First-principles data

Calculations on Bi at the bcc Mo Σ3(110) twist grain boundary (Mo substitutional site, 1.2 Å off the boundary plane, 1 solute/0.84 nm²) with r2SCAN meta-GGA (remark: this method missed its lab check) yield a segregation energy from a substitutional site in bulk Mo (negative if bound) of -0.32 eV.